Simulation summary

BaSrTi2O6 [Fm-3m]
functional: RPA@r2SCAN
remark: doubtful: the cell and its end members may not have kept one structure
formation energy referenced to the R$\bar{3}$c phases of SrTiO$_3$ and BaTiO$_3$: 6.368 meV/atom